DFT results

| Compound | Case | Functional | Remark | Result |
|---|---|---|---|---|
| amorphous SiO2 with 4.1 F per nm² | ligand transfer F* + Al(CH3)3 → CH3* + AlF(CH3)2, which hands CH3 to a top Si atom (originally bonded to 3 O and 1 F), 1.45 nm² cell | transition-state theory on HSE06-D3(BJ)//r²SCAN+rVV10 | r2SCAN+rVV10 missed its lab check on barriers; one patch of a glass that a learned potential made | log10 of the rate of crossing the barrier in s⁻¹ (from the gas at 1 Torr, per free site, 150 °C) -5.0; log10 of the rate of crossing the barrier in s⁻¹ (from the gas at 1 Torr, per free site, 250 °C) -4.2; log10 of the rate of crossing the barrier in s⁻¹ (from the gas at 1 Torr, per free site, 350 °C) -3.6; log10 of the rate constant of crossing the barrier in s⁻¹ (from the adsorbed state, 150 °C) -0.5; log10 of the rate constant of crossing the barrier in s⁻¹ (from the adsorbed state, 250 °C) 1.6; log10 of the rate constant of crossing the barrier in s⁻¹ (from the adsorbed state, 350 °C) 3.0 |
| clean Si(111)-2×2 with adatoms | reaction Si2H6(g) → Si2H5* + H* (dissociative adsorption; Si2H5 goes to the Si rest atom and H to the Si adatom) at an adatom and the nearest rest atom (bare Si and bare Si), 1.54 nm² cell | transition-state theory on rev-vdW-DF2//r²SCAN+rVV10 | r2SCAN+rVV10 missed its lab check on barriers; a lower path may exist | log10 of the rate of crossing the barrier in s⁻¹ (from the gas at 1 Torr, per free site, 400 °C) 0.0; log10 of the rate of crossing the barrier in s⁻¹ (from the gas at 1 Torr, per free site, 600 °C) 0.5; log10 of the rate of crossing the barrier in s⁻¹ (from the gas at 1 Torr, per free site, 800 °C) 0.9; log10 of the rate of crossing the barrier in s⁻¹ (from the gas at 1 Torr, per free site, 1000 °C) 1.2; log10 of the rate constant of crossing the barrier in s⁻¹ (from the adsorbed state, 400 °C) 7.7; log10 of the rate constant of crossing the barrier in s⁻¹ (from the adsorbed state, 600 °C) 8.7 |
| hydrogen-passivated germanium (110) surface | reaction SnCl2(g) + H* → SnHCl2* (insertion in a surface bond) at a surface Ge atom, surface cell area 1.36 nm² | transition-state theory on RPBE//r²SCAN+rVV10 | not checked against measurements | log10 of the rate of crossing the barrier in s⁻¹ (from the gas at 1 Torr, per free site, 300 °C) -13.4; log10 of the rate of crossing the barrier in s⁻¹ (from the gas at 1 Torr, per free site, 400 °C) -11.2; log10 of the rate of crossing the barrier in s⁻¹ (from the gas at 1 Torr, per free site, 500 °C) -9.5 |
| amorphous Si2N2O with NH2, OH and NH surface densities of 1.7, 3.4 and 3.4 nm⁻², respectively | etch step (*NH)(*O)SiF2 + HCl(g) → (*O)SiClF2···*NH2 (HCl adding across the Si-N back bond; once the site has reacted with 1 HF), at the Si initially coordinated to two F (1.58, 1.60 Å), one O (1.62 Å) and one N (1.68 Å), 1.18 nm² surface cell | transition-state theory on r²SCAN+rVV10 | this method missed its lab check on barriers; a higher saddle may lie on the way; a lower path may exist; its edge-sharing tetrahedra may be unusually reactive; one patch of a glass that a learned potential made; one site of one small amorphous model; other bonds change too; the saddle covers only a later part of the step; the surface is metastable, as it has a lower form | log10 of the rate of crossing the barrier in s⁻¹ (from the gas at 1 Torr, per free site, 25 °C) 2.0; log10 of the rate of crossing the barrier in s⁻¹ (from the gas at 1 Torr, per free site, 250 °C) 2.0; log10 of the rate of crossing the barrier in s⁻¹ (from the gas at 1 Torr, per free site, 600 °C) 2.0; log10 of the rate constant of crossing the barrier in s⁻¹ (from the start of the path, 25 °C) 0.7; log10 of the rate constant of crossing the barrier in s⁻¹ (from the start of the path, 250 °C) 5.7; log10 of the rate constant of crossing the barrier in s⁻¹ (from the start of the path, 600 °C) 8.3 |